Calculated properties

MoTe4W in Cm, monoclinic, two-dimensional structure, 2L / DFT (LDA) (remark: doubtful) / electron affinity χ 4.08 eV
Ge7Si in Cmm2, orthorhombic, (110) biaxial strain, ε_∥ = -1% / DFT-PBEsol / unit cell dimension a 7.913 Å / b 8.033 Å / lattice constant c 5.595 Å